First-principles data

With HSE06 hybrid DFT, we obtain for Cr3N2 [R-3c, #167] (remark: doubtful: it includes the strain energy of another functional's geometry) a formation enthalpy of 0.30 eV per atom. Calculations on a sheet of HfTaSSe3 [Pm] (1 layer) with rev-vdW-DF2 yield a formation enthalpy of -1.06 eV per atom. Calculations on Ni5SnAs2 [Immm, #71] with r2SCAN meta-GGA yield a formation enthalpy of -0.24 eV per atom. With MACE-MPA-0 (machine-learned potential), we obtain for Hf3Zr3GaBi2 [P-62m, #189] a formation enthalpy of -0.36 eV per atom.